Calculated properties

According to r²SCAN, a (10-10) slab of ordered CaMg1.5Zn0.5 (space group P63/mmc) (5.3 Å film) has an average nearest-neighbor distance of 3.078 Å, a slab thickness between the outermost nuclei of 3.804 Å and a separation of the closest pair of atoms of 2.885 Å.